First-principles data

compound & space group & case & theory & result \\
\hline
Ti2SnC MAX phase & P63/mmc & (10-10) surface & r²SCAN & surface formation energy 1.56 J m⁻² \\
CuCaSeF & P4/nmm, tetragonal & - & HSE & computed direct gap E$_{g}$^dir 2.52 eV; bandgap calculated with spin–orbit coupling (SOC) 2.44 eV \\